compound	space group	functional	stiffness matrix element C$_{11}$ [GPa]	stiffness matrix element C$_{12}$ [GPa]	stiffness matrix element C$_{13}$ [GPa]	stiffness matrix element C$_{22}$ [GPa]	stiffness matrix element C$_{23}$ [GPa]	stiffness matrix element C$_{33}$ [GPa]
FrLi$_2$P	No. 59	r2SCAN+rVV10	70.4	7.1	5.1	33.9	18.6	41.8